PbSnSr₂Si [Pm], +2.4% biaxial strain in the (010) plane, other dimensions held by DFT-PBEsol => D(E) averaged from about 0.2 eV below to about 0.2 eV above EF 0.484 states/eV per atom, elastic strain energy 9.920 meV atom⁻¹, mean in-plane stress (negative in compression) 1.987 GPa